DFT results

Compound  Case  Functional  Remark  Result
clean c-TaN(100) with a distorted structure  surface Ta atom (bonded to 5 N, and to C of the adsorbate; 0.6 Å below the adsorbate-free surface's top heavy atom) beside intact adsorbed CF3COOH, 0.65 nm⁻² coverage  r2SCAN ΔSCF on r2SCAN+rVV10 geometries  its lab check passed, but had no case like this; the thin slab distorts; the surface is metastable, as it has a lower form; the slab is probably too thin, so it may be 0.4 eV off; its calibration, in a metal, may not carry over  BE(Ta 4f7/2) relative to the Fermi edge with single-line experimental calibration 23.56 eV
clean Ta(110)  surface Ta atom (bonded to 10 Ta, and to Cl of the adsorbate; level with the adsorbate-free surface's top heavy atom; one of 3 alike) beside reacted SiMe3Cl (split into C3H9Si (on Ta) and Cl (on Ta)), 0.81 nm⁻² coverage  r2SCAN ΔSCF on r2SCAN+rVV10 geometries  its lab check passed, but had no case like this; other products may be lower  BE(Ta 4f7/2) relative to the Fermi edge with single-line experimental calibration 22.04 eV; Ta 4f7/2 core-level shift with respect to the substrate line 0.48 eV; Ta 4f7/2 BE shift from the substrate line (initial-state part only) 0.60 eV; final-state term of ΔEB(Ta 4f7/2) relative to the substrate peak -0.12 eV